crystal; space group; theory; calculated minimum direct band gap [eV]
Ge2Y2Te5; P-3m1; LDA; 0.884